Relaxed structures from a DFT study of the reaction Ir(CH2CHCH2)3* + O* → Ir(CH2CHCH2)2(CH2CCH2)* + OH* on Ir(211) precovered with 7.7 O per nm²

They can include metastable forms and reference structures, such as a clean host or a free molecule. Learned potentials proposed many of the starting structures, and made any amorphous part.

A slab (Ir120O14), relaxed in rev-vdW-DF2 with the first 60 atoms held:
134
Lattice="13.643 0 0 -2.7286 13.3674 0 0 0 25" pbc="T T F"
Ir 6.822 0 6
Ir -0.273 1.337 6
Ir 6.276 2.674 6
Ir -0.819 4.01 6
Ir 5.73 5.347 6
Ir -1.364 6.684 6
Ir 5.184 8.02 6
Ir -1.91 9.357 6
Ir 4.639 10.694 6
Ir -2.456 12.031 6
Ir 2.183 0.446 6.788
Ir 8.732 1.782 6.788
Ir 1.637 3.119 6.788
Ir 8.186 4.456 6.788
Ir 1.091 5.792 6.788
Ir 7.64 7.129 6.788
Ir 0.546 8.466 6.788
Ir 7.094 9.803 6.788
Ir 0 11.139 6.788
Ir 6.549 12.476 6.788
Ir 11.187 0.891 7.575
Ir 4.093 2.228 7.575
Ir 10.642 3.565 7.575
Ir 3.547 4.901 7.575
Ir 10.096 6.238 7.575
Ir 3.002 7.575 7.575
Ir 9.55 8.912 7.575
Ir 2.456 10.248 7.575
Ir 9.004 11.585 7.575
Ir 1.91 12.922 7.575
Ir 0 0 8.363
Ir 6.549 1.337 8.363
Ir -0.546 2.674 8.363
Ir 6.003 4.01 8.363
Ir -1.091 5.347 8.363
Ir 5.457 6.684 8.363
Ir -1.637 8.02 8.363
Ir 4.912 9.357 8.363
Ir -2.183 10.694 8.363
Ir 4.366 12.031 8.363
Ir 9.004 0.446 9.151
Ir 1.91 1.782 9.151
Ir 8.459 3.119 9.151
Ir 1.364 4.456 9.151
Ir 7.913 5.792 9.151
Ir 0.819 7.129 9.151
Ir 7.367 8.466 9.151
Ir 0.273 9.803 9.151
Ir 6.822 11.139 9.151
Ir -0.273 12.476 9.151
Ir 4.366 0.891 9.938
Ir 10.914 2.228 9.938
Ir 3.82 3.565 9.938
Ir 10.369 4.901 9.938
Ir 3.274 6.238 9.938
Ir 9.823 7.575 9.938
Ir 2.729 8.912 9.938
Ir 9.277 10.248 9.938
Ir 2.183 11.585 9.938
Ir 8.732 12.922 9.938
Ir 13.348 1.343 10.719
Ir 6.249 2.67 10.699
Ir 12.811 4.003 10.721
Ir 5.711 5.346 10.741
Ir 12.256 6.682 10.703
Ir 5.161 8.016 10.698
Ir 11.729 9.357 10.699
Ir 4.611 10.688 10.741
Ir 11.18 12.018 10.692
Ir 4.066 13.362 10.738
Ir 1.633 3.122 11.423
Ir 0.531 8.462 11.447
Ir -0.006 11.139 11.446
Ir 2.156 0.445 11.472
Ir 8.684 1.783 11.517
Ir 8.147 4.436 11.507
Ir 1.086 5.782 11.46
Ir 7.595 7.131 11.536
Ir 7.062 9.801 11.483
Ir 6.527 12.477 11.508
Ir 10.106 6.224 12.248
Ir 9.563 8.906 12.238
Ir 9.003 11.611 12.239
Ir 11.186 0.9 12.262
Ir 4.051 2.206 12.3
Ir 10.648 3.549 12.28
Ir 3.535 4.904 12.306
Ir 2.974 7.568 12.3
Ir 2.457 10.239 12.303
Ir 1.912 12.912 12.303
Ir 6.47 1.27 13.102
Ir 5.918 4.071 13.133
Ir -1.099 5.383 13.094
Ir 5.424 6.61 13.145
Ir -1.61 8.038 13.123
Ir 4.851 9.365 13.117
Ir -2.175 10.686 13.145
Ir 4.334 12.007 13.134
Ir -2.711 13.318 13.074
Ir 13.055 2.664 13.172
Ir 1.855 1.759 13.793
Ir 1.306 4.458 13.785
Ir 7.976 5.806 13.844
Ir 0.777 7.111 13.757
Ir 0.222 9.796 13.754
Ir -0.309 12.464 13.756
Ir 8.981 0.449 13.887
Ir 6.907 11.196 13.938
Ir 8.579 3.134 14.038
Ir 7.523 8.457 13.966
O 6.654 2.755 14.47
Ir 9.912 7.583 14.506
O 5.623 8.095 14.516
Ir 9.326 10.267 14.464
Ir 10.471 5.093 14.612
Ir 8.918 12.884 14.627
Ir 4.24 0.898 14.675
Ir 10.988 2.175 14.697
Ir 3.752 3.554 14.68
Ir 3.158 6.181 14.68
Ir 2.596 8.911 14.669
Ir 2.085 11.54 14.663
O 0.533 2.897 14.884
O 5.406 12.208 14.872
O 9.064 1.745 15.44
O 8.491 4.679 15.414
O 7.529 9.904 15.437
O 11.265 3.816 15.758
O 11.802 0.818 15.927
O 3.67 4.931 16.049
O 3.121 7.601 15.987
O 2.543 10.267 16.045
O 2.087 12.959 15.974
O 4.144 2.238 16.053
